{"compound": "Sr2GaSbO6", "space_group": "I4/m", "system": "(100) surface, 11.0 Å film", "method": "PBEsol", "surface energy [J m-2]": 1.2}
{"compound": "Mg4O7Zn3", "space_group": "C2/m, #12", "method": "r2SCAN", "electron effective mass [m_e]": 0.31}
{"compound": "MnNi4", "space_group": "I4/mmm, #139", "method": "vdW-DF", "remark": "doubtful", "DOS within ~0.2 eV of EF [states/eV per atom]": 1.738}
{"compound": "Ga4PN2As", "space_group": "Pmm2", "method": "MACE-MPA-0 (machine-learned potential)", "V/N [A^3/atom]": 17}
{"compound": "wurtzite lithium chloride(11-20) surface", "system": "9.8 Å film", "method": "r2SCAN+D4", "remark": "doubtful: it includes the strain energy of another functional's geometry", "surface energy [J m-2]": 0.3}
{"compound": "Cs2PdI6", "space_group": "I4/mmm", "system": "(100) surface, 18.5 Å film", "method": "PBEsol", "VBM depth below vacuum [eV]": 5.9}
{"compound": "MoPt", "space_group": "Pmma", "system": "(001) surface, 4.9 Å film", "method": "MACE-MPA-0 (machine-learned potential)", "surface energy [J m-2]": 2.0}
{"compound": "Cs4Au7Sn2", "space_group": "R-3m", "method": "PBEsol", "DOS within ~0.4 eV of EF [states/eV per atom]": 0.252}
{"compound": "C3Hf4N3Zr2", "space_group": "Cm, #8", "system": "boron replacing carbon (site 2 of 3), 8.33% B", "method": "PBE", "lattice constant a [Å]": 17.00, "unit cell dimension b [Å]": 3.275, "c lattice constant [Å]": 5.674, "doped-site bond distance d_avg, averaged over the 6 nearest neighbours [Å]": 2.328, "change in cell volume per atom [%]": 0.464}
{"compound": "Ba4Cl5F3", "space_group": "Pm, #6", "method": "r2SCAN+rVV10", "remark": "doubtful: the cell and its end members may not have kept one structure", "BaF2–BaCl2 mixing energy (Pnma endmembers as reference) [meV atom⁻¹]": 27.85}
{"compound": "GeHg2O4", "space_group": "Fddd, #70", "system": "sheet, 1 layer", "method": "PBE+D3(BJ)", "directionally averaged hole effective mass (harmonic mean) [m_e]": 6.551}
{"compound": "Ti3Nb", "space_group": "I4/mmm", "system": "(100) surface, 7.8 Å film", "method": "PBEsol", "surface energy [J m-2]": 1.9}
{"compound": "In2GaTe3", "space_group": "Immm", "method": "r2SCAN", "DOS within ~0.2 eV of EF [states/eV per atom]": 0.414}
{"compound": "diamond (carbon)", "system": "(110) slab, 5.0 Å film, hydrogen-capped", "experimental value": "bulk C (diamond, Fd-3m): smallest direct gap = 7.3 eV", "method": "GLLB-SC", "calculated direct band gap [eV]": 5.438}
{"compound": "HfTe4Ti", "system": "neutral titanium vacancy in a sheet, 36-atom cell", "method": "rev-vdW-DF2", "work function Φ [eV]": 5.2}
{"compound": "CrN3Ti2(10-10) surface", "space_group": "P-3m1, #164", "system": "5.1 Å film", "method": "PBEsol", "surface energy [J m-2]": 2.7}